- cubic MgNbRh₂ (Fm3̄m): TPSS (remark: doubtful: it includes the strain energy of another functional's geometry) E_f -0.46 eV/atom
- W2Mn4GeSi (P4/mmm): HSE06 E_f 0.69 eV/atom
- orthorhombic YbNiIn₂ (Cmcm): PBEsol E_f -0.43 eV/atom
- cubic TaRhCoCu (F4̄3m): RPA@PBEsol (remark: doubtful: it includes the strain energy of another functional's geometry) E_f -0.24 eV/atom
- monoclinic PdV₂Te₆ (C2/m): optPBE-vdW (remark: doubtful: it includes the strain energy of another functional's geometry) E_f -0.28 eV/atom
- tetragonal Mn₂Fe₅Co (P4mm): PBEsol E_f 0.04 eV/atom
- tetragonal MnNi₂Ga₃ (P4/mmm): MACE-MPA-0 (machine-learned potential) (remark: not the ground state) E_f -0.30 eV/atom
- tetragonal Ti₃In (I4/mmm): PBEsol E_f -0.17 eV/atom
- tetragonal MgAs₂O₆ (P4̄2₁m): SevenNet-0 (machine-learned potential) E_f -1.48 eV/atom
- cubic Zn₇Sn (Fm3̄m): MACE-MPA-0 (machine-learned potential) E_f 0.10 eV/atom
- tetragonal NiIn₅ (I4/mcm): PBEsol E_f -0.04 eV/atom
- rhombohedral B₇N₅P₂ (R3m): BEEF-vdW (remark: doubtful: it includes the strain energy of another functional's geometry) E_f -0.50 eV/atom